Simulation summary

At the LAK on r2SCAN geometries level, an In atom (bonded to 6 O at 2.03 to 2.37 Å) in non-crystalline In–Ga–Zn oxide with [In]:[Ga]:[Zn] = 2:1:3 (defect-free, melt-quenched sample 2) (remark: such values missed their lab check, which had only other elements; a learned potential made the glass) shows a C_Q (e²qQ/h) of ¹¹⁵In of -307 MHz.
At the r2SCAN+rVV10 on rescaled rev-vdW-DF2 geometries level, As in place of one Si atom in the top plane of the Mo/Si-terminated tetragonal MoSi2(110) surface (remark: the same calculation in rev-vdW-DF2 missed its lab check on pure metals) shows an E_subst for As replacing Si, with μ(As) = E(AsH3, gas) − (3/2)E(H2, gas) and μ(Si) = E(solid Si) per atom of -0.46 eV and a segregation energy relative to the equivalent site 4.5 Å below the surface (negative if this site is favored) of -0.66 eV.
At the HSE06 on r2SCAN geometries level, an O atom (bonded to 1 In and 3 Zn; 3.90 Å from the defect) at an O vacancy holding one H (charge +1; as H on metal; the missing O was bonded to 3 In and 1 Zn; nearest metals In at 2.1 Å, In at 2.1 Å, In at 2.5 Å, Zn at 2.7 Å and Ga at 3.1 Å) in InGaZnO4 quenched into the amorphous state at 3 K ps⁻¹ (remark: such values missed their lab check; a learned potential made the glass) shows a ¹⁷O QCC (C_Q) of -2.04 MHz.
At the r2SCAN+rVV10 level, hydroxylated monoclinic HfO2(001), with 7.6 bridging OH per nm², after adsorbing 1.9 HCl per nm² (1.05 nm² cell) shows a pre-modification mean Bader charge of surface O that becomes bonded to 1 added H of -1.28 e, a mean net atomic charge (Bader) after modification, surface O with 1 added H neighbors of -1.30 e, a mean O–Hf back-bond length before modification, for back bonds that stay intact, surface O bonded to 1 of the added H of 1.985 Å and an avg. O-Hf back bond length, modified surface, intact bonds, surface O with 1 added H of 2.129 Å.
According to r2SCAN, an O atom (bonded to 2 In and 1 Ga; 3.74 Å from the defect) at an O vacancy (charge 0; the missing O was bonded to 4 In; nearest metals In at 1.7 Å, In at 1.9 Å, In at 2.4 Å, In at 2.7 Å and In at 3.6 Å) in non-crystalline In–Ga–Zn oxide with [In]:[Ga]:[Zn] = 2:1:1 (remark: not checked against measurements; a learned potential made the glass; with the core hole its sign may differ) has an initial-state O 1s binding energy relative to the average for oxygen in the defect-free film of -0.08 eV and an initial-state O 1s core-level shift (CLS) from the same atom's binding energy in the pristine structure of 0.22 eV.
At the LC-ωPBE-D3(BJ)/SMD//B3LYP-D4 with no outer waters level, the aqueous conversion of [In(C2O4)3]³⁻ (distorted octahedral, singlet, ligand bound by 6 carboxyl O) to [In(C2O4)3(H2O)]³⁻ (capped trigonal prismatic, singlet, ligand bound by 6 carboxyl O) (balanced by liquid water; ligand, in any protonation state: oxalate) (remark: not checked against measurements) shows a standard Gibbs energy difference (products − reactants) at 25 °C of 28.4 kJ/mol.
According to HSE06-D3(BJ)//r2SCAN+rVV10, the reaction O-H* + MoO2Br2 → O-MoO2Br* + HBr on amorphous Ta2O5 with 4.7 OH per nm² (1.27 nm² cell) (remark: r2SCAN+rVV10 missed its lab check on barriers; a lower path may exist; includes a surface proton's move; one patch of a glass that a learned potential made; the slab has a lower form) has an activation barrier from the adsorbed state of 0.60 eV.
According to rev-vdW-DF2//r2SCAN+rVV10, the reaction O-H* + SiMe3(NMe2) → O-SiMe3* + HNMe2 (SiMe3(NMe2) = (dimethylamino)trimethylsilane) on beta-Si3N4 (0001) with 6.0 OH and 6.0 NH groups per nm² (slab cell with a surface area of 1.50 nm²) (remark: not checked against measurements; the slab has a lower form) has an energy change of reaction from isolated reactants to adsorbed products of -1.36 eV, a reaction energy between isolated reactants and isolated products of -0.93 eV and a gaseous product desorption energy of 0.43 eV.
At the RPBE on r2SCAN+rVV10 geometries level, one Ta atom on free-standing monolayer 1H-WS2 with a vacancy of one W and all its six S neighbours (remark: not checked against measurements; the empty opening is metastable; leaving the opening costs more) shows a barrier to cross the sheet from its landing position of 0.43 eV.
At the RPBE//r2SCAN+rVV10 level, the reaction In* + F* + C2H6(g) → In(C2H5)* + HF(g) at a top In atom (originally bonded to 3 O and 3 F) on fluorinated In2O3(111) surface of the bixbyite phase at a F coverage of 3.4 nm⁻² (A = 1.78 nm² per surface cell) (remark: not checked against measurements; a state may be metastable) shows an energy change on ligand uptake of 2.18 eV.
According to B2GP-PLYP-D3(BJ)//ωB97X-D3(BJ), the gas-phase dissociation Ir(MeCp)(C2H4)2 → Ir(MeCp)(C2H4) + C2H4 (remark: not checked against measurements) has an energy required to break the bond at T = 0 K of 2.21 eV.
According to LAK ΔSCF on r2SCAN geometries, an Al atom (bonded to 5 O at 1.80 to 2.06 Å and 1 N at 1.99 Å; 2.1 Å into the amorphous Al2O3 from the electrode's outer plane) in a stack of amorphous Al2O3 between TaN(001) electrodes with 4.8 more O per nm² (remark: atoms' shifts narrowly missed their lab check; one small model of the interface; the stack has a lower, rebuilt form; the shift's zero is unsure by a few tenths of an eV; the frozen core made Al's shifts 12% off in test molecules) has a ΔE_B(Al 2p) relative to the a-Al2O3 average taken 3–5.5 Å from the metal electrode of -0.33 eV.
According to B2GP-PLYP-D3(BJ)//ωB97X-D3(BJ), the gas-phase dissociative electron attachment e⁻ + InCl2(NMe3) → InCl(NMe3) + Cl⁻ (remark: not checked against measurements) has a thermochemical onset at 0 K of -1.20 eV.
According to PBE0-D3(BJ)//ωB97X-D3(BJ), BHI⁺ formation from gas-phase BH2I (e⁻ + BH2I → BHI⁺ + H + 2e⁻) (remark: not checked against measurements) has a thermochemical onset at 0 K of 11.66 eV.
At the r2SCAN+rVV10 level, Sn(OtBu)4 adsorbed on bare Cu(111) (molecularly adsorbed at 0.67 per nm²) (remark: partly dissociated, with a bond stretched by over 18%; at best metastable, as a reacted form is lower in r2SCAN+rVV10) shows a surface preparation energy (distortion to the adsorption geometry) of 0.26 eV, an adsorbate distortion energy of 3.67 eV, an interaction energy between the deformed adsorbate and the deformed surface of -6.17 eV and a nonlocal vdW term of the adsorption energy of -1.54 eV.
According to r2SCAN+rVV10, EtSH adsorbed on Si(100)-(2×1), with one Cl on each dimer atom (molecularly adsorbed at 0.85 per nm²) (remark: not checked against measurements) has an electronic adsorption energy ΔE_ads, exothermic negative of -0.27 eV.